Simulation summary

GaSF in Pnnm, sheet, 2 layers by LDA → E_vac − E_VBM 8.70 eV
Li2TlCl3, (010) film, about 8 Å thick (on the ordered crystal's own axes) by HSE06 → E_vac − E_VBM 6.81 eV
CaO2 in C2/c, (010) surface, 8.9 Å film by WC → E_vac − E_VBM 3.25 eV
BaAlSiF in P4/nmm, (101) surface, 11.5 Å film by r2SCAN → E_vac − E_VBM 3.81 eV
ZnBi₂F₁₂, neutral Va(Bi) center in a sheet, supercell of 30 atoms by PBEsol (remark: doubtful) → E_vac − E_VBM 9.66 eV
SbSeCl in P3m1, 2D sheet, 3-layer-thick film by HSE06+D3(BJ) (remark: doubtful) → E_vac − E_VBM 4.59 eV
Ba2Bi2S5 in C2/m, (110) surface, 9.7 Å film by r²SCAN+SOC → E_vac − E_VBM 3.94 eV
MgSnGe₂O₆ in C2/c, (001)-oriented surface, 10.7 Å thick layer by LDA → E_vac − E_VBM 6.25 eV
LiZnCl₃, 2D sheet by r2SCAN → E_vac − E_VBM 8.20 eV
antimony(III) selenide, 2D sheet by LDA → E_vac − E_VBM 5.38 eV
SiSn in P63mc, (11-20) surface, 8.4 Å film, hydrogen-capped by WC → E_vac − E_VBM 4.74 eV
SrLaCuSe₃ in P2₁/m, (010)-oriented surface, 6.2 Å thick layer by HSE06 → E_vac − E_VBM 4.92 eV
Cu₂GeSe₂Te in Imm2, (100)-oriented surface, 4.0 Å thick layer by HSE06 (remark: doubtful: this k-mesh is coarse for a metal) → E_vac − E_VBM 5.34 eV
K₃CrH₆ in Fm3̄m, (110)-oriented surface, 8.9 Å thick layer by r2SCAN → E_vac − E_VBM 4.03 eV
BeZnSn₂As₄ in I4̄, (100)-oriented surface, 14.3 Å thick layer by HISS+SOC → E_vac − E_VBM 5.35 eV
CdHg3ZnTe5 in R3m, (11-20) surface, 4.5 Å film by r2SCAN → E_vac − E_VBM 5.36 eV
chalcopyrite BeGeN₂, (110)-oriented surface, 5.9 Å thick layer by HSE12 → E_vac − E_VBM 7.01 eV
Sr3Al2O6 in I4/mmm, (101) surface, 11.0 Å film by TASK → E_vac − E_VBM 4.22 eV
2H-YCuO2 in P63/mmc, (11-20) surface, 5.3 Å film by HSE06 → E_vac − E_VBM 4.63 eV
CuCo₂As₂O₈ in P1̄, (001)-oriented surface, 6.2 Å thick layer by HSE06 → E_vac − E_VBM 8.12 eV
RbSb in P212121, (001) surface, 12.7 Å film by HSE06 → E_vac − E_VBM 2.45 eV
Cs₂ReFBr₅ in I4mm, (100)-oriented surface, 3.7 Å thick layer by PBEsol (remark: not the ground state) → E_vac − E_VBM 5.08 eV
silicon monoselenide in Cmc2₁, 2D sheet, 2-layer-thick film by LDA → E_vac − E_VBM 4.66 eV
RbAgS₃ in C2/c, (001)-oriented surface, 3.5 Å thick layer by r2SCAN → E_vac − E_VBM 5.05 eV